CaTiO<sub>5</sub>P [C2/c, #15] / r2SCAN+U / mean electron mass: 2.00 m_e
antimony trifluoride [Pnma, #62] / r2SCAN+rVV10 / mean electron mass: 2.40 m_e
BiOsSe [P21/c] / r2SCAN / mean electron mass: 0.55 m_e
PrLi<sub>2</sub>K<sub>5</sub>F<sub>10</sub> [Pnma, #62] / r2SCAN / mean electron mass: 0.59 m_e
BaIn2Se4 [I422] / r2SCAN+rVV10 / mean electron mass: 0.35 m_e
SrTlBr<sub>3</sub> [P2<sub>1</sub>/m, #11] / r2SCAN+rVV10 / mean electron mass: 0.60 m_e
K<sub>2</sub>GeSe<sub>4</sub> [P2<sub>1</sub>/c, #14] / r2SCAN+rVV10 / mean electron mass: 4.20 m_e
barium iodate [C2/c, #15] / r2SCAN / mean electron mass: 1.00 m_e
K2PtH6 [Fm-3m] / r2SCAN / mean electron mass: 0.58 m_e
A-site-ordered perovskite Fe<sub>4</sub>Cu<sub>3</sub>GdO<sub>12</sub> / r2SCAN+U / mean electron mass: 15.00 m_e
RhLiRb<sub>2</sub>H<sub>6</sub> [P-3m1, #164] / r2SCAN / mean electron mass: 1.20 m_e
CsK3Zn2Sn2 [Pm] / r2SCAN / mean electron mass: 0.83 m_e